## CoB [Pnma], (001) surface, ending in CoB over CoB
r2SCAN results
isotropic part of the surface stress tensor (positive for tension): 4.2 N/m

## C$_{20}$H$_{26}$CoF$_8$N$_4$O$_{10}$(100) [P$\bar{1}$, No. 2], H termination above H (out of OH), C, CH, a half-occupied layer of H, N, C (out of CH$_2$), N (out of CN), H, a half-occupied layer of C$_4$H$_4$, C (out of CN), 2 H (out of CH$_2$), a half-occupied layer of H, H, 2 H, O (out of OH), 2 O and F
r²SCAN+rVV10 results
isotropic part of the surface stress tensor (positive for tension): 0.0 N/m

## rocksalt SYb(111), a half-occupied layer of S termination above Yb
r2SCAN results
isotropic part of the surface stress tensor (positive for tension): -0.6 N/m

## Zr6Zn5Ga [Immm], (100) surface, ending in Zr6Zn5Ga over Zr6Zn5Ga
r2SCAN results
isotropic part of the surface stress tensor (positive for tension): 2.2 N/m

## CdCsTe$_3$Tm(011) [Cmcm, No. 63], Cd termination above Te
r²SCAN+rVV10 results
remark: 4f levels left out
isotropic part of the surface stress tensor (positive for tension): 0.1 N/m

## CaZn2As2 [P-3m1], (0001) surface, ending in Zn over As
r2SCAN results
isotropic part of the surface stress tensor (positive for tension): 0.5 N/m

## O$_4$RhSr$_2$(001) [I4$_1$/acd, No. 142], O termination above Sr
r2SCAN results
isotropic part of the surface stress tensor (positive for tension): 1.7 N/m

## Y5AlTe4 [I4/m], (001) surface, ending in Y5AlTe4 over Y5AlTe4
r²SCAN+rVV10 results
isotropic part of the surface stress tensor (positive for tension): 1.2 N/m

## AsHoPd(001) [Pnma, No. 62], Pd termination above As
r2SCAN results
isotropic part of the surface stress tensor (positive for tension): 1.1 N/m

## SrPt2Al2 [I4/mmm], (101) surface, ending in half a plane of Sr over Al
r2SCAN results
isotropic part of the surface stress tensor (positive for tension): 1.1 N/m

## AuInZr(100) [F$\bar{4}$3m, No. 216], a half-occupied layer of Au termination above ZrIn
r2SCAN results
isotropic part of the surface stress tensor (positive for tension): 1.2 N/m

## ordered Cd$_{0.5}$Zn$_{0.5}$Se(102) [I$\bar{4}$2d, No. 122], Se termination above Cd$_2$Zn$_2$Se$_2$
r²SCAN+rVV10 results
isotropic part of the surface stress tensor (positive for tension): 0.3 N/m

## TaO2 [P21/c], (11-1) surface, ending in O over O and Ta
r2SCAN results
isotropic part of the surface stress tensor (positive for tension): -0.3 N/m

## Cr$_2$O$_8$RbSc(0001) [P$\bar{3}$m1, No. 164], a half-occupied layer of Rb termination above O
r2SCAN results
isotropic part of the surface stress tensor (positive for tension): -0.1 N/m

## NpP [Fm-3m], (110) surface, ending in NpP over NpP
r2SCAN results
isotropic part of the surface stress tensor (positive for tension): -0.4 N/m

## Ir$_5$La(11$\bar{2}$0) [P6/mmm, No. 191], a half-occupied layer of Ir termination above LaIr$_3$
r2SCAN results
isotropic part of the surface stress tensor (positive for tension): 1.5 N/m